DFT results

DFT (PBEsol) run on TiNb2Mo3(110) [P4/mmm], 4.5 Å thick finished: work function = 4.54 eV
DFT (PBEsol) run on NiSe2 (nickel diselenide) [I41/amd], (110) facet, 9.7 Å thick finished: work function = 4.89 eV
HISS run on Hf3NiGe2(001) [Pnma], 10.2 Å thick finished: work function = 4.33 eV
hybrid DFT (HSE06) run on TiTaAlN(11-20) [P-6m2], 7.5 Å thick finished: work function = 3.42 eV
DFT (PBEsol) run on YHf2N3(11-20) [P-3m1], 4.9 Å thick finished: work function = 3.16 eV
r2SCAN+D3(BJ)+SOC run on YScGa [P4/nmm], (100) surface, 10.6 Å film finished: work function = 2.98 eV
WC run on BaGa3(10-11) [P63/mmc], 14.5 Å thick finished: work function = 3.56 eV
DFT (PBEsol) run on NbGeAs [P4/nmm], (100) surface, 5.3 Å film finished: work function = 4.57 eV